DFT results

Formula & Symmetry & Theory & Mean atomic volume at T = 300 K (r²SCAN, lattice vibrations included) [A^3/atom] \\
\hline
Ga$_{2}$Li$_{4}$Zn & Cmcm & r2SCAN, at 300 K with vibrations & 15.19 \\